First-principles data

Compound & Symmetry & System & Functional & Remark & Electron affinity [eV] & expt. \\
\hline
titanium dioxide-B(100) surface & - & 11.6 Å film & GGA-PBE & - & 4.45 & TiO2 (rutile, P42/mnm): electron affinity 3.9 eV (approximate) \\
ThCr2Si2-type BaZn$_2$P$_2$(100) surface & - & 7.9 Å film & GGA-PBEsol & - & 3.60 & - \\
Al2O3 & - & (0001) film, about 11 Å thick & GGA-PBE & - & 1.72 & - \\
Al1 Ga2 N1 P2 & - & (010) surface slab, about 7 Å thick (on the ordered crystal's own axes) & HSE06@PBE & - & 3.50 & - \\
Bi1 Sb5 Se2 Te7 & Cm & two-dimensional crystal, 1 layer & r2SCAN+D3(BJ) & doubtful & 4.43 & - \\
Cs2O & R-3m & (11-20) surface, 4.3 Å film & GGA-PBE & - & 1.35 & Cs2O (R-3m): electron affinity 0.6 eV (approximate) \\
zinc-blende gallium phosphide(110) surface & - & 9.7 Å film & PBE+D3 & - & 4.30 & electron affinity 3.45 eV (single crystal, (110) face, cleaved surface, approximate preliminary value, photoemission) \\
Hf2 S4 Se2 Zr1 & C2/m & two-dimensional crystal, 2 layers & PBE+D3(BJ) & - & 5.18 & - \\
tetragonal hafnium oxide(100) surface & - & 5.3 Å film & GGA-PBE & - & 2.08 & HfO2 (phase not stated): electron affinity 2.5 eV \\
SnSSe & P21/m & sheet, 1 layer & r2SCAN+D3(BJ) & - & 5.21 & - \\
ordered AlAs$_{0.5}$Sb$_{0.5}$(11$\bar{2}$0) surface & R3m & 6.2 Å film & revTPSS & - & 5.07 & - \\
chalcopyrite copper indium diselenide(110) surface & I$\bar{4}$2d & 4.2 Å film & PBEsol+D3(BJ) & - & 4.16 & CuInSe2 (chalcopyrite, I-42d): electron affinity 4.58 eV (300 K) \\
InOCl & Pmmn & sheet, 1 layer & HSE & - & 4.58 & - \\
CuPt-ordered Ga2AsSb & R3m & (11-20) surface, 8.5 Å film & GGA-PBE & - & 3.95 & - \\
ordered Zr$_{0.5}$Ti$_{0.5}$O$_2$(100) surface & Pmn2$_1$ & 3.9 Å film & r²SCAN & - & 3.19 & - \\
S1 Te1 W1 & - & neutral missing S atom in a sheet, 36-atom cell & r²SCAN & doubtful & 3.30 & - \\
Cd2 Te3 Zn1(11$\bar{2}$0) surface & P3m1 & 4.5 Å film & PBE+D3(BJ) & - & 3.22 & - \\
Sc2InN3 & I4/mmm & (110) surface, 4.5 Å film & LDA & - & 3.32 & - \\
CaSO$_4$ (calcium sulfate) & F$\bar{4}$3m & (110) surface plane, 12.0 Å film & GGA-PBEsol & - & 2.41 & - \\
LiGaS$_2$ (lithium thiogallate) & - & (11$\bar{2}$0) surface slab, about 8 Å thick (on the ordered crystal's own axes), with Se for the outermost S & GGA-PBEsol & - & 4.06 & - \\
Cd1 Mg2 O4 Zn1(110) surface & P4mm & 11.1 Å film & GGA-PBE & - & 3.80 & - \\
Ce1 Fe1 Si1(100) surface & P4/nmm & 4.0 Å film & GGA-PBEsol & - & 3.12 & - \\
ordered Ga$_{0.5}$Al$_{0.5}$N(11$\bar{2}$0) surface & P3m1 & 4.7 Å film & LDA & - & 4.09 & - \\
zinc-blende indium phosphide(110) surface & F$\bar{4}$3m & 8.4 Å film & r²SCAN & - & 3.84 & electron affinity 4.38 eV (single crystal, (110) face, photoelectric threshold minus gap) \\
2H-tin disulfide & P$\bar{3}$m1 & two-dimensional crystal, 5 layers & r2SCAN+D3(BJ) & - & 5.23 & SnS2 (P-3m1): electron affinity 4.24 eV \\
Al2 Ga2 In1 Sb5(11$\bar{2}$0) surface & R3m & 8.8 Å film & GGA-PBEsol & - & 4.07 & - \\
As2 Be1 Sn1(11$\bar{2}$0) surface & R3m & 7.9 Å film & LDA & - & 4.81 & - \\
polar orthorhombic zirconia(100) surface & - & 5.3 Å film & LDA & - & 3.88 & ZrO2 (phase not stated): electron affinity 2.4 eV \\
GaSe (gallium selenide) & - & neutral missing Se atom in a sheet, under -0.8% of biaxial strain in its plane, 36-atom cell & GGA-PBEsol & - & 4.60 & - \\
BiSbS2Te & - & sheet & GGA-PBEsol & - & 4.88 & - \\
I1 Mg1 P1 Zn1(11$\bar{2}$0) surface & P3m1 & 4.3 Å film & optB88-vdW & - & 3.15 & - \\
P-copper tungsten sulfide & - & two-dimensional crystal, 3 layers & PBE+D3(BJ) & - & 4.24 & - \\